When rhombohedral CaGa2As2O7 in R32 is calculated with r2SCAN shifted to the HSE06 gap, the static refractive index n(0) is 1.78, the electronic contribution to the dielectric constant is 3.16, the refractive index at a wavelength of 589 nm is 1.81, the Δn (long-wavelength limit) is 0.082, the birefringence at 589 nm is 0.090 and the Abbe number is 36. When monoclinic Ra2BiTaO6 in C2/m is calculated with r2SCAN shifted to the HSE06 gap + SOC, the static refractive index n(0) is 2.25, the electronic contribution to the dielectric constant is 5.04, the refractive index at a wavelength of 589 nm is 2.34, the Δn (long-wavelength limit) is 0.003, the birefringence at 589 nm is 0.002 and the Abbe number is 15. We ran r2SCAN shifted to the HSE06 gap on monoclinic Sr5Ge2N6 in C2/c and found that its static refractive index n(0) is 2.24, its electronic contribution to the dielectric constant is 5.00, its refractive index at a wavelength of 589 nm is 2.35, its Δn (long-wavelength limit) is 0.036, its birefringence at 589 nm is 0.052 and its lowest photon energy with direct absorption coefficient α_dir ≥ 1 μm⁻¹ is 2.94 eV. We ran r2SCAN+U shifted to the HSE06 gap on monoclinic Mn2Ge2O7 in C2/m and found that its static refractive index n(0) is 2.11, its electronic contribution to the dielectric constant is 4.47, its refractive index at a wavelength of 589 nm is 2.48, its Δn (long-wavelength limit) is 0.531, its birefringence at 589 nm is 1.381 and its lowest photon energy with direct absorption coefficient α_dir ≥ 1 μm⁻¹ is 2.02 eV. When CaMgSe2 in Cmcm is calculated with r2SCAN+rVV10 shifted to the HSE06 gap, the static refractive index n(0) is 2.28, the electronic contribution to the dielectric constant is 5.18, the refractive index at a wavelength of 589 nm is 2.40, the Δn (long-wavelength limit) is 0.078, the birefringence at 589 nm is 0.100 and the Abbe number is 14. When Ba3Sr3Sb2P4 in P-62m is calculated with r2SCAN+rVV10 shifted to the HSE06 gap, the static refractive index n(0) is 2.80, the electronic contribution to the dielectric constant is 7.85, the refractive index at a wavelength of 589 nm is 4.07, the Δn (long-wavelength limit) is 0.755, the birefringence at 589 nm is 2.742 and the lowest photon energy with direct absorption coefficient α_dir ≥ 1 μm⁻¹ is 1.66 eV. When orthorhombic Ba2MnHfSe5 in Cmc21 is calculated with r2SCAN+rVV10 shifted to the HSE06 gap, the static refractive index n(0) is 2.58, the electronic contribution to the dielectric constant is 6.64, the refractive index at a wavelength of 589 nm is 2.84, the Δn (long-wavelength limit) is 0.174, the birefringence at 589 nm is 0.225 and the lowest photon energy with direct absorption coefficient α_dir ≥ 1 μm⁻¹ is 1.82 eV. When orthorhombic C6H4Cu2N2S2 in Ama2 is calculated with r2SCAN+rVV10 shifted to the HSE06 gap, the static refractive index n(0) is 2.11, the electronic contribution to the dielectric constant is 4.46, the refractive index at a wavelength of 589 nm is 2.24, the Δn (long-wavelength limit) is 0.563, the birefringence at 589 nm is 0.694 and the lowest photon energy with direct absorption coefficient α_dir ≥ 1 μm⁻¹ is 2.62 eV.